Computed values

With HSE06 on r²SCAN geometries, we obtain for an In atom (bonded to 4 O; to 5 O without the defect; 3.18 Å from the defect) at an O vacancy holding two H (charge +2; as one H on metal and a hydroxyl; the missing O was bonded to 1 In and 3 Ga; nearest metals Ga at 1.9 Å, Ga at 2.2 Å, Ga at 2.3 Å, In at 2.5 Å and Ga at 3.6 Å) in amorphous In-Ga-O with In:Ga = 1:5 (remark: such values missed their lab check, which had only other elements; a learned potential made the glass) a ¹¹⁵In NMR quadrupolar coupling parameter C_Q of 165 MHz. Calculations on the activated complex of the gas-phase reaction between SiCl(CH₃)₃ and Si(OH)(CH₃)(OSiH₃)₂ yielding Si(CH₃)(OSiH₃)₂(OSi(CH₃)₃) and HCl (singlet path; second reactant: a molecular model of a silanol beside a methyl; surface modeled: a low-k organosilicate) with ωB97X-D3(BJ) yield a breaking Si–Cl bond length of 2.38 angstrom, a MBO of the breaking Si–Cl bond of 0.70, a breaking H–O bond length of 0.99 angstrom, a MBO of the breaking H–O bond of 0.81, a Si-O distance (forming bond) of 2.04 angstrom and a Mayer bond order (MBO) of the Si–O bond being formed of 0.49. Calculations on CH3C adsorbed on Si-terminated tetragonal MoSi2(112) with RPBE//rev-vdW-DF2 (remark: the same calculation in rev-vdW-DF2 missed its lab check) yield an E_f (vs. CH₄(g), H₂(g)) of 2.04 eV. With RPBE//rev-vdW-DF2, we obtain for Al(Me-amd)(CH3) adsorbed on Ru(10-11) (Me-amd: N,N'-dimethylacetamidinate) (remark: the same calculation in rev-vdW-DF2 missed its lab check) a formation energy taking Al(s), CH₄(g), NH₃(g) and H₂(g) as the reference states of 3.83 eV. With DD-r²SCAN, we obtain for the O–N complex (Oᵢ–Nᵢ) in diamond cubic Si (space group Fd3̄m) (lowest-energy structure taken separately for each charge) a trap level Et − Ev (-/+) of 0.99 eV, a pressure coefficient of the (+1/-1) charge transition level with respect to the valence band edge of -4 meV/GPa and a pressure derivative of the (+1/-1) level depth below the conduction-band minimum of -13 meV/GPa. Calculations on Zn incorporated on the Ge sublattice (ZnGe) in zinc blende Ge₀.₅Si₀.₅ (space group F4̄3m) with r²SCAN with HSE06 band edges (remark: may be too deep; a charge may not be stable; only probably shallow) yield a trap level Et − Ev (-/0) of 0.21 eV and a trap depth Ec − Et (-/0) of 0.88 eV. Calculations on the gas-phase reaction Ti(CH3CH(CH3)O)4 → TiH(CH3CH(CH3)O)3 + CH3C(CH3)O with r²SCAN+rVV10//PBE0-D3(BJ) (remark: not checked against measurements) yield a reaction enthalpy ΔrH at T = 298 K of 207.6 kJ mol⁻¹. With PBEsol ΔSCF on r²SCAN+rVV10 geometries, we obtain for an Al atom (in CH3Al; bonded to C, and to 3 O of the surface) of reacted AlHMe2 (split into CH3Al (on O), H (on Al) and CH3 (on Al)) on bare α-Al2O3(0001) (coverage 0.73 per nm²) (remark: its lab check passed, but had no case like this; its calibration, in a metal, may not carry over; other products may be lower) a binding energy Eb of the aluminum 2p3/2 level with respect to the vacuum level of the surface without adsorbates (calibrated to one measured line) of 78.75 eV.